DFT results

Task: estimate the r2SCAN result for an O vacancy holding one H (charge 0; as H on metal; the missing O was bonded to 1 In, 1 Ga and 1 Zn; nearest metals In at 1.5 Å, Ga at 1.8 Å, Zn at 2.2 Å, Zn at 3.4 Å and Zn at 3.5 Å) in low-density a-InGaZnO₄ (ρ = 5.24 g/cm³) (remark: not checked against measurements; a learned potential made the glass; this form is never the stable one in HSE06).
Answer: standard deviation of the complete electron paramagnetic resonance line shape from hyperfine coupling to indium, gallium and hydrogen nuclei 97.2 mT, residual In, Ga and H hyperfine-induced ESR width without the dominant nucleus (SD of the full spectrum about its centre) 60.6 mT and spin participation ratio (as a fraction of a cell of about 170 atoms) 0.049